Computed values

Q: What does PBE0-D3(BJ)//ωB97X-D3(BJ) give for the gas-phase dissociation AlMe3(AsH3) → AlMe2(AsH3) + CH3 (remark: not checked against measurements)?
A: The bond cleavage energy at 0 K is 3.39 eV.

Task: estimate the r2SCAN-D4//ωB97X-D3(BJ) result for the gas-phase dissociation i-C3F7OCH3 → CF3CF(O)CF3 + CH3 (parent molecule: heptafluoroisopropyl methyl ether) (remark: not checked against measurements).
Answer: bond cleavage energy at 0 K 3.27 eV

Q: What does PBE0-D3(BJ)//ωB97X-D3(BJ) give for the gas-phase dissociation Me-amd → CH3NCNCH3 + CH3 (parent molecule: the neutral radical of the N,N'-dimethylacetamidinato ligand) (remark: not checked against measurements)?
A: The bond cleavage energy at 0 K is 1.20 eV.

Task: estimate the CCSD(T)//ωB97X-D3(BJ) result for the gas-phase dissociation AsH2(SMe) → AsH(SMe) + H (remark: not checked against measurements).
Answer: bond cleavage energy at 0 K 2.85 eV

Q: What does PBE0-D3(BJ)//ωB97X-D3(BJ) give for the gas-phase dissociation SnH3(OiPr) → SnH3 + OiPr (remark: not checked against measurements)?
A: The bond cleavage energy at 0 K is 3.15 eV.

Q: What does ωB97M-V//ωB97X-D3(BJ) give for the gas-phase dissociation Si(CH2tBu)Cl3 → SiCl3 + CH2tBu (remark: not checked against measurements)?
A: The bond cleavage energy at 0 K is 3.94 eV.

Q: What does r2SCAN-D4//ωB97X-D3(BJ) give for the loss of SiH3O from GaCl2(OSiH3) to give GaCl2 in the gas phase (remark: not checked against measurements)?
A: The bond cleavage energy at 0 K is 4.16 eV.

Task: estimate the ωB97M-V//ωB97X-D3(BJ) result for the dissociation of CH2SH into HSCH and H in the gas phase (parent molecule: sulfanylmethyl radical) (remark: not checked against measurements).
Answer: bond cleavage energy at 0 K 3.71 eV